formula, system, functional, remark, result
amorphous HfO2 with 6.7 OH per nm², "reaction O-H* + Hf(NMe2)4 → O-Hf(NMe2)3* + HNMe2 (Hf(NMe2)4 = tetrakis(dimethylamido)hafnium) at a full inhibitor layer of pinacolborane (bound by HBpin + H* → BC6H12O2* + H2; 3.3 per nm²), 1.19 nm² cell, gas at 10 Pa", transition-state theory on HSE06-D3(BJ)//r²SCAN+rVV10, "not checked against measurements; from a constrained structure, not a true saddle; one patch of a glass that a learned potential made; with estimated vibrations", base-10 logarithm of the unimolecular rate constant from the adsorbed state in s⁻¹ at 250 °C -55.7
bare TiN(100) slab, "reaction Co(CO)3(NO) → O* + C3CoNO3*, 1.16 nm² surface unit cell, gas-phase pressure of 10 Pa", transition-state theory on rev-vdW-DF2//r²SCAN+rVV10, this method missed its lab check on sticking probabilities; its electronic state is in doubt; other bonds change too, log10(k_−1/s⁻¹) for the reverse step at 250 °C 0.4; log10 of the fraction of impinging molecules that react at 250 °C 0.0
a-SiO₂ with a surface OH coverage of 4.1 per nm², "reaction O-H* + Ru(EtCp)(NC4H4) → O-Ru(EtCp)* + pyrrole (Ru(EtCp)(NC4H4) = (ethylcyclopentadienyl)(pyrrolyl)ruthenium) at a full inhibitor layer of (dimethylamino)trimethylsilane (bound by SiMe3(NMe2) + H* → SiC3H9* + C2H7N; 2.8 per nm²), 1.45 nm² surface unit cell, gas-phase pressure of 10 Pa", transition-state theory on optB88-vdW//r²SCAN+rVV10, not checked against measurements; one patch of a glass that a learned potential made; the slab has a lower form; with estimated vibrations, "Arrhenius activation energy at 250 °C, relative to the adsorbed state 0.71 eV; base-10 logarithm of the unimolecular rate constant from the adsorbed state in s⁻¹ at 250 °C 5.2; log10 of the fraction of impinging molecules that react at 250 °C -9.5"
clean (0001) facet of Ru, "reaction HfCp(NMe2)3 → C11H22HfN3* + H* (by C-H scission; HfCp(NMe2)3 = (cyclopentadienyl)tris(dimethylamido)hafnium) at a full inhibitor layer of butyl(dimethylamino)dimethylsilane (bound by SiMe2(nBu)(NMe2) → SiC8H20N* + ½ H2; 1.9 per nm²), 1.57 nm² surface unit cell, gas-phase pressure of 10 Pa", transition-state theory on r²SCAN+rVV10, "not checked against measurements; a product has no bond to the surface, and might desorb; the inhibitors move aside, over an unknown barrier; with estimated vibrations", log10(k_−1/s⁻¹) for the reverse step at 250 °C 6.9